Simulation summary

With r²SCAN+rVV10, we obtain for SrIn2AsP (P-3m1, no. 164) a net magnetization of 0.00 μB/atom. With HSE06+D3, we obtain for BeCdSn2As4 (I-42m, no. 121) a net magnetization of 0.00 μB/atom. With DFT-r2SCAN, we obtain for Mg2Zr4Pt4Sn5 (R3m, no. 160) a net magnetization of 0.00 μB/atom. With r²SCAN+U, we obtain for MnPtO4 (Fdd2, no. 43) a net magnetization of 0.00 μB/atom. Calculations on Tc6IrSi (P-6, no. 174) with DFT-r2SCAN yield a net magnetization of 0.00 μB/atom. With r²SCAN+U, we obtain for PtVO4 (Cmmm, no. 65) a net magnetization of 0.00 μB/atom. Calculations on Hg2PoS (I-42d, no. 122) with r²SCAN+rVV10 yield a net magnetization of 0.00 μB/atom. With DFT-r2SCAN, we obtain for inverse trirutile V2WO6 a net magnetization of 0.00 μB/atom.